Computed values

Task: estimate the SevenNet-l3i5 (machine-learned potential) result for Re3LaSi2 (No. 191) (remark: doubtful: it relaxed to a cell whose proportions differ from the given one's by over 8%).
Answer: shear modulus (VRH average) 45.19 GPa, Young's modulus E in the Hill approximation 126.4 GPa, C11 252.9 GPa, C12 182.5 GPa, C13 173.1 GPa and C33 313.0 GPa

Q: What does PBEsol give for HfHgCO (No. 156)?
A: The formation enthalpy is -0.59 eV atom⁻¹.

Task: estimate the r2SCAN result for Au4NF (No. 215).
Answer: calculated band gap 0.00 eV

Task: estimate the PBE result for Al4Ga4N7As (No. 6) (-1.6% uniaxial strain along [100]).
Answer: volume 12.4 A^3/atom

Q: What does MACE-MPA-0 (machine-learned potential) give for ordered Sn0.25Ge0.5Si0.25O2 (No. 5)?
A: The compression modulus is 16 GPa.

Task: estimate the PBEsol result for PdNiGeSi (Pm) (-3% uniaxial strain along [100]).
Answer: N(E) within ~0.4 eV of EF 0.289 states/eV per atom, elastic strain energy 5.810 meV/atom and uniaxial stress σ (positive in tension) -4.378 GPa

As measured, ZnO (P63mc) has a band gap of 3.4 eV (wurtzite, 300 K).
Task: estimate the HSE03 result for B4 ZnO.
Answer: calculated band gap 2.25 eV

Q: What does MACE-MPA-0 (machine-learned potential) give for CrWVN3 (No. 156)?
A: The C44 is 107.3 GPa, the Poisson's ratio (Voigt–Reuss–Hill average) is 0.309, the longitudinal sound speed in the polycrystalline material is 6.754 km/s, the polycrystalline transverse sound velocity is 3.550 km/s and the θD from the mean sound velocity is 567.6 K.